- aqueous cleavage of the Ti-N bond of Ti(OOH)(OH)2-NHTi(OH)3 (a cluster model of titanium nitride in peroxide) by HO2⁻ (keeping its O-O bond), plus 3 explicit H2O, etchant conc. 1 M, route beginning with attachment of the incoming group to the metal: LC-ωPBE-D3(BJ)/SMD//B3LYP-D4 (remark: this method missed its lab check; includes the metal's uptake of water; the metal may hold too few waters; forms with a further bridge, which can be much lower, were left out) Gibbs energy of the fourth intermediate relative to the separated reactants (with the bond whole and a new group other than water on the metal, 25 °C) -103.6 kJ/mol, Gibbs energy of the fourth transition state relative to the separated reactants (Ti-N breaks, 25 °C) -56.3 kJ/mol, Gibbs energy of the product complex relative to the separated reactants (25 °C) -147.5 kJ/mol
- amorphous In-Ga-Zn oxide (In:Ga:Zn = 2:3:1), In atom (bonded to 5 O; 3.50 Å from the defect) at interstitial H (charge -1; as H on metal; nearest metals Ga at 1.9 Å, In at 1.9 Å, Ga at 3.0 Å, Ga at 3.2 Å and Ga at 3.3 Å): LAK on r2SCAN geometries (remark: such values missed their lab check, which had only other elements; a learned potential made the glass; usually not the lowest form at this charge) quadrupole coupling C_Q of ¹¹⁵In -67 MHz
- Ag [No. 225], substitutional Co on the Ag site at the 1/2⟨110⟩ edge dislocation, slip vector 1/2⟨110⟩ on (111), line sense along ⟨112⟩, one defect per 9.9 Å of dislocation length: DFT (PBEsol) distance from Co to its nearest atom (in the bulk) 2.81 Å, Löwdin charge of Co (in the bulk) 0.15 e, Hirshfeld moment of Co (in the bulk) 1.69 μB
- substrate-free Hf$_{0.5}$Zr$_{0.5}$O$_{2}$ film with a thickness of 4 cation layers, cut parallel to the (101) plane of the polar Pca21 crystal, polarization along c, alternating Hf and Zr planes, 1×2 supercell, 1 O²⁻ moved from the negative to the positive surface per 74 Å² cell: HSE06 on r2SCAN+rVV10 geometries (remark: not checked against measurements; it may have no barrier to the lower form; only metastable; the k-mesh can miss a band edge) electron affinity (from the bulk band edge, polarization's positive face) 2.01 eV, electron affinity (from the bulk band edge, polarization's negative face) 1.99 eV
- hydroxylated ($\bar{1}$11) surface of monoclinic HfO$_{2}$ with 2.3 terminal and 2.3 bridging OH groups per nm², surface O atom (bonded to 3 Hf, and to Hf of the adsorbate; 1.1 Å below the adsorbate-free surface's top heavy atom) beside intact adsorbed Hf(OtBu)4, adsorbed at a surface density of 0.57 × 10¹⁴ per cm²: HSE06 ΔSCF on r2SCAN+rVV10 geometries (remark: its lab check passed, but had no case like this) core-level O 1s binding energy (from the vacuum level of the adsorbate-free surface, calibrated to one measured line) 535.13 eV, core-level O 1s binding-energy shift (relative to the substrate's own line) -0.06 eV
- HF$_{2}$⁻-mediated Si–Ge bond scission in the SiGe model cluster SiH$_{2}$(GeH$_{3}$)-GeH$_{3}$ in water, microsolvated with 1 extra H2O, 1 mol·L⁻¹ etchant, associative (via adduct): ωB97M-V/SMD//B3LYP-D4 (remark: this method missed its lab check; with so few waters the separated reactants lie too high, so the etchant seems too reactive) Gibbs energy of the reactant complex relative to the separated reactants (25 °C) 31.2 kJ/mol, Gibbs energy of the first transition state relative to the separated reactants (Si-F forms, 25 °C) 68.6 kJ/mol, Gibbs energy of the intermediate relative to the separated reactants (adduct, 25 °C) 53.9 kJ/mol, Gibbs energy of the second transition state relative to the separated reactants (Si-Ge breaks and 2 H transfers, 25 °C) 96.7 kJ/mol, Gibbs energy of the product complex relative to the separated reactants (25 °C) -57.3 kJ/mol
- In-Zn-O in the amorphous phase (In:Zn at. ratio 1:3), In atom (bonded to 5 O at 2.10 to 2.19 Å), quenched, defect-free, sample ID 6: LAK on r2SCAN geometries (remark: such values missed their lab check, which had only other elements; a learned potential made the glass) quadrupole coupling C_Q of ¹¹⁵In 145 MHz
- Si$_{3}$H$_{8}$(ads) → SiH$_{3}$SiHSiH$_{3}$(ads) + H(ads) on iPr-amd-precovered (1.3 nm⁻²) Ni/Si-terminated NiSi(111), 1.54 nm² cell, iPr-amd: N,N'-diisopropylacetamidinate: RPBE//rev-vdW-DF2 (remark: not checked against measurements; an adsorbed state may be short-lived; only a state on top of the layer, and a chemisorbed one may have been missed; it may split as it lands) reaction energy (each species adsorbed separately) -0.13 eV
- monoclinic ZrO$_{2}$ [No. 14], vacancy–strontium defect pair (VO–SrZr), charge +1, spin 1/2, on the O site with 3 Zr at a mean 2.09 Å, about C1 symmetry, nucleus: O with 3 Zr at 2.10 to 2.19 Å, 1 O at 2.24 Å and 1 Sr at 2.40 Å, 2.24 Å from the atom with the most spin: hybrid DFT (HSE06) (remark: this charge is never the stable one) isotropic ¹⁷O hyperfine coupling a -32.8 MHz, axial ¹⁷O hyperfine coupling b (A∥ = a + 2b) -33.5 MHz, quadrupole coupling eQVzz/h of ¹⁷O -2.50 MHz, field-gradient asymmetry η 0.53, net spin on the atom (in its Voronoi cell) 0.196 electrons, net s spin on the atom (in its PAW sphere) 0.005 electrons
- CH$_{3}$C(CH$_{2}$)NCCHN/CoSi$_{2}$(110) with mixed Co/Si termination: rev-vdW-DF2 shortest bond from adsorbate C to surface Si 1.98 Å, shortest bond from adsorbate C to surface Co 2.02 Å, shortest bond from adsorbate H to surface Co 1.77 Å, shortest bond from adsorbate N to surface Si 1.82 Å, C-H bond length within the adsorbate 1.16 Å, longest C-C bond length within the adsorbate 1.49 Å
- Ge(111), each top Ge atom capped by one H, after adsorption of 1.6 HCl nm⁻², 1.25 nm^2 surface supercell: r2SCAN+rVV10 (remark: a rebuilt layer, which a real surface needn't reach; this method missed its lab check on level shifts) highest occupied level of the slab's upper half (relative to vacuum) -5.28 eV, lowest unoccupied level of the slab's upper half (relative to vacuum) -4.45 eV
- reaction Mo((CH3)3CN)2(N(CH3)2)2* → Mo((CH3)3CN)(N(CH3)2)2* + (CH3)3CN* on Si-terminated tetragonal MoSi2(112) precovered with 2.4 N(CH3)2 per nm², cell cross-section 1.65 nm^2: optB88-vdW//rev-vdW-DF2 (remark: the same calculation in rev-vdW-DF2 missed its lab check on clean surfaces' barriers; the surface itself rearranges; the layer rearranges into a higher form than its reference, and a lower one may exist; the clean surface was searched harder than the layer; it binds differently on the clean surface; the clean surface's value is doubtful) energy of the transition state less that on the clean surface, both relative to the gas 1.00 eV
- wurtzite GaN [No. 186], fluorine–iron defect pair (F$_\text{i}$–Fe$_\text{Ga}$), net spin moment: 4 μB for charge 0, 5 μB for charge -1: DFT (r2SCAN) (remark: the same atoms are lower as another defect; such barriers missed their lab check, and real ones can be far lower) classical capture barrier from the configuration-coordinate curves (electron capture at charge 0) 0.20 eV, Marcus capture barrier (electron capture at charge 0) 0.25 eV, Marcus capture barrier (hole capture at charge -1) 0.06 eV
- zinc-blende AlP [F-43m], interstitial K: DD-RSH-CAM distance from the K atom to its nearest neighbour, Al (charge +1) 2.61 Å
- adsorbed CoCl$_{2}$ on CoAl(110) (mixed Al/Co termination, 17.6 Co/nm² preadsorbed), cell cross-section 0.91 nm^2: rev-vdW-DF2 (remark: it may split as it lands) shortest bond from adsorbate Co to surface Co 2.26 Å, shortest bond from adsorbate Cl to surface Co 2.27 Å, Co-Cl bond length within the adsorbate 2.20 Å
- transfer of an H atom from adsorbed Mo((CH$_{3}$)$_{3}$CN)2(N(CH$_{3}$)$_{2}$)2 to the Mo(321) surface, giving Mo((CH$_{3}$)$_{3}$CN)2(CH$_{3}$NCH$_{2}$)(N(CH$_{3}$)$_{2}$)* + H*, with 16.2 B atoms per nm² already adsorbed, cell cross-section 1.67 nm^2: rev-vdW-DF2 (remark: this method missed its lab check on clean surfaces' barriers; the barrier may be far too high, as the path may not begin at the reactant's lowest pose; only an estimate, as no saddle converged; the clean surface's value is doubtful) energy of the transition state less that on the clean surface, both relative to the gas 1.49 eV
- CH$_{3}$CH(CH$_{3}$)OH* → CH$_{3}$CH(CH$_{3}$)O* + H* on Ru(0001) with 0.6 p-cymene molecules per nm² preadsorbed, 1.59 nm² cell, cymene: p-cymene: r2SCAN+rVV10//rev-vdW-DF2 (remark: the same calculation in rev-vdW-DF2 missed its lab check on clean surfaces' barriers; the clean surface's cell may differ in width) energy of the transition state less that on the clean surface, both relative to the gas 0.03 eV
- β-Si3N4(0001) with 6.0 NH2 and 6.0 NH per nm², C atom (in C8H21N3Ta; bonded to 3 H and C; one of 5 alike) of the adsorbed product of the step N-Ta(NtBu)(NEt2)2* + NH3 → N-Ta(NtBu)(NH2)(NEt2)* + HNEt2 (earlier: Ta(NtBu)(NEt2)3 binds at N-H and loses NEt2 as HNEt2), coverage 0.67 per nm²: PBEsol ΔSCF on r2SCAN+rVV10 geometries (remark: its lab check passed, but had no case like this; the product may have lower forms) core-level C 1s binding energy (from the vacuum level of the adsorbate-free surface, calibrated to one measured line) 289.04 eV
- clean Si(001)-2×1, with its top layer of P, neutral Te atom on Si's site, 2.36 nm² cell: r2SCAN+rVV10 (remark: this method missed its lab check) segregation energy from the ninth atomic layer to the second atomic layer (negative if favourable) -1.25 eV, segregation energy from the ninth atomic layer to the third atomic layer (between the dimer rows) (negative if favourable) -0.32 eV, segregation energy from the ninth atomic layer to the third atomic layer (under a dimer row) (negative if favourable) 0.00 eV, segregation energy from the ninth atomic layer to the fourth atomic layer (under a dimer row) (negative if favourable) 0.12 eV, segregation energy from the ninth atomic layer to the sixth atomic layer (negative if favourable) -0.02 eV
- V_O near the orthorhombic Hf$_{0.5}$Zr$_{0.5}$O$_{2}$(100)/amorphous Al$_{2}$O$_{3}$ interface, depth 4.6 Å into o-Hf$_{0.5}$Zr$_{0.5}$O$_{2}$ measured from interface 2, 1 Hf + 2 Zr coordination: TASK (remark: one site in one model; shallow levels aren't counted) stable charge with the Fermi level at the VBM of orthorhombic Hf0.5Zr0.5O2 2 e, stable charge with the Fermi level at the CBM of orthorhombic Hf0.5Zr0.5O2 -2 e
- Ga-Zn-O in the amorphous phase (Ga:Zn at. ratio 1:1), O atom (bonded to 2 Ga and 2 Zn; 3.78 Å from the defect) at an O vacancy (charge 0; the missing O was bonded to 2 Ga and 1 Zn; nearest metals Ga at 1.2 Å, Ga at 1.6 Å, Zn at 2.1 Å, Zn at 2.8 Å and Ga at 3.2 Å): DFT (r2SCAN) (remark: not checked against measurements; a learned potential made the glass; with the core hole its sign may differ) initial-state O 1s binding-energy shift (relative to its element's mean in the defect-free film) 0.25 eV, initial-state O 1s binding-energy shift (relative to the same atom without the defect) -0.21 eV
- the aqueous cleavage of the Si-O bond of Si(OH)3-OSi(OH)2F (a cluster model of SiO2) by HF2⁻, 3 further explicit waters, etchant at 1 mol/L, associative path: r2SCAN-D4/SMD//B3LYP-D4 (remark: this method missed its lab check) Gibbs energy of the reactant complex relative to the separated reactants (25 °C) -22.2 kJ/mol, Gibbs energy of the first transition state relative to the separated reactants (Si-F forms, 25 °C) 32.7 kJ/mol, Gibbs energy of the intermediate relative to the separated reactants (adduct, 25 °C) 3.3 kJ/mol, Gibbs energy of the second transition state relative to the separated reactants (Si-O breaks and H transfer, 25 °C) 14.5 kJ/mol, Gibbs energy of the product complex relative to the separated reactants (25 °C) -13.6 kJ/mol
- H$_{2}$O adsorbed on the (211) surface of rhodium precovered with 1.7 hfac per nm², 1.78 nm² cell, hfac: hexafluoroacetylacetonate: rev-vdW-DF2 (remark: the layer rearranges into a lower form than its reference; the search may have missed a lower arrangement of the layer) shortest bond from adsorbate O to surface Rh 2.17 Å, longest O-H bond length within the adsorbate 1.00 Å
- wurtzite Al$_{0.67}$Sc$_{0.33}$N(0001) capacitor with short-circuited Mo(110) electrodes, 8 cation planes thick, ordered alloy with zigzag chains of the rarer cation, bcc Mo strained to fit the film, abrupt single-domain model, polarized from bottom to top, with one N vacancy in the outermost layer at the top interface, one per 83 Å², neutral cell, planes counted from the interface that the polarization points away from: r2SCAN+rVV10 (remark: not checked against measurements) out-of-plane polar cation-anion offset in cation plane 1 0.53 Å, out-of-plane polar cation-anion offset in cation plane 2 0.50 Å, out-of-plane polar cation-anion offset in cation plane 3 0.51 Å, out-of-plane polar cation-anion offset in cation plane 4 0.51 Å, out-of-plane polar cation-anion offset in cation plane 5 0.51 Å, out-of-plane polar cation-anion offset in cation plane 6 0.51 Å